{"compound": "BaMg2Si2O7", "space_group": "C2/c", "system": "at 600 K", "method": "r²SCAN", "median mean free path (MFP) of heat-conducting phonons [nm]": 6.2, "median velocity of the phonons responsible for heat conduction [km s⁻¹]": 2.9, "median τph (heat carriers) [ps]": 2.1}
{"compound": "Ba3ZnTiWO9", "space_group": "No. 186", "system": "for T = 300 K", "method": "r²SCAN", "median mean free path (MFP) of heat-conducting phonons [nm]": 13, "median velocity of the phonons responsible for heat conduction [km s⁻¹]": 2.3, "median τph (heat carriers) [ps]": 5.7}
{"compound": "MnAlSi", "space_group": "No. 62", "method": "r²SCAN", "vibrational contribution to the free energy at 50 K [meV/atom]": 59, "vibrational contribution to the free energy at 100 K [meV/atom]": 58, "vibrational contribution to the free energy at 200 K [meV/atom]": 52, "vibrational contribution to the free energy at 298 K [meV/atom]": 37, "vibrational contribution to the free energy at 600 K [meV/atom]": -46, "vibrational contribution to the free energy at 1000 K [meV/atom]": -214}
{"compound": "HgZn2Se3", "space_group": "No. 9", "method": "r2SCAN+rVV10 and r2SCAN", "remark": "signs depend on the cell's orientation", "piezoelectric coefficient d11 [pC/N]": -2.6, "piezoelectric coefficient d12 [pC/N]": 2.6, "piezoelectric coefficient d13 [pC/N]": -0.2, "piezoelectric coefficient d15 [pC/N]": -3.8, "piezoelectric coefficient d24 [pC/N]": -4.8, "piezoelectric coefficient d26 [pC/N]": 4.8}
{"compound": "stannite Cu2HgGeS4", "method": "r²SCAN", "remark": "signs depend on the cell's orientation", "piezoelectric coefficient d14 [pC/N]": -12.9, "piezoelectric coefficient d36 [pC/N]": -2.8}
{"compound": "BaSmCuS3", "space_group": "No. 63", "system": "hole carriers", "method": "r2SCAN + SOC", "(S²σ/τ)_max at T = 300 K [×10¹⁰ W/(m K² s)]": 9.3, "(S²σ/τ)_max at T = 600 K [×10¹⁰ W/(m K² s)]": 22, "(S²σ/τ)_max at T = 900 K [×10¹⁰ W/(m K² s)]": 30}
{"compound": "Ag2HgSiS4", "space_group": "No. 31", "system": "hole carriers", "method": "HSE06 + SOC", "thermopower at 600 K for a doping level of 1e+18 cm⁻³ [μV K⁻¹]": 611, "thermopower at 600 K for a doping level of 1e+19 cm⁻³ [μV K⁻¹]": 414, "thermopower at 600 K for a doping level of 1e+20 cm⁻³ [μV K⁻¹]": 228, "thermopower at 600 K for a doping level of 1e+21 cm⁻³ [μV K⁻¹]": 95}
{"compound": "Ca5Al2Si2N8", "space_group": "Pbcn", "system": "at 300 K", "method": "r²SCAN", "phonon frequency below which 50% of the heat is carried [cm^-1]": 72, "phonon frequency below which 90% of the heat is carried [cm^-1]": 271}
{"compound": "Ga2SiS", "space_group": "No. 122", "method": "r²SCAN", "vibrational contribution to the free energy at 50 K [meV/atom]": 41, "vibrational contribution to the free energy at 100 K [meV/atom]": 38, "vibrational contribution to the free energy at 200 K [meV/atom]": 23, "vibrational contribution to the free energy at 298 K [meV/atom]": -2, "vibrational contribution to the free energy at 600 K [meV/atom]": -120, "vibrational contribution to the free energy at 1000 K [meV/atom]": -334}
{"compound": "NiSi3P4", "space_group": "No. 121", "method": "r²SCAN", "11 component of the elastic stiffness tensor in Voigt notation [GPa]": 183, "12 component of the elastic stiffness tensor in Voigt notation [GPa]": 81.6, "13 component of the elastic stiffness tensor in Voigt notation [GPa]": 82.6, "33 component of the elastic stiffness tensor in Voigt notation [GPa]": 186, "44 component of the elastic stiffness tensor in Voigt notation [GPa]": 87.9, "66 component of the elastic stiffness tensor in Voigt notation [GPa]": 87.1}
{"compound": "Fe2C2N3H3F5", "space_group": "No. 15", "method": "r2SCAN+U and HSE06", "highest LO frequency of the IR-active modes [cm^-1]": 3442}
{"compound": "PrAuIn", "space_group": "P-62m", "method": "r²SCAN", "ħω_ph at 50% of cumulative ρ(77 K) [meV]": 8.1}
{"compound": "TiRuRhGa", "space_group": "No. 216", "system": "for T = 600 K", "method": "r²SCAN", "phonon frequency below which 50% of the heat is carried [cm^-1]": 128, "phonon frequency below which 90% of the heat is carried [cm^-1]": 207}
{"compound": "BaSrAs4", "space_group": "No. 6", "system": "for T = 300 K", "method": "r2SCAN+rVV10", "force from third-order IFCs as % of that from second-order IFCs at classical thermal displacements": 21, "four-phonon share of heat-carrying phonon scattering in per cent": 6, "percentage contribution of tunneling to thermal conductivity": 3}
{"compound": "LiGaW2O8", "space_group": "P2/c", "system": "at 300 K", "method": "r²SCAN", "median mean free path (MFP) of heat-conducting phonons [nm]": 16, "median velocity of the phonons responsible for heat conduction [km s⁻¹]": 2.4, "median τph (heat carriers) [ps]": 6.5}
{"compound": "Ba2ZnGe2OS6", "space_group": "No. 113", "method": "r²SCAN", "largest thickness-shear coupling k² [%]": 1.8, "max. e31,f (clamped film) [C m⁻²]": 0.19, "maximum piezoelectric energy-harvesting figure of merit (FOM) [GPa]": 0.5}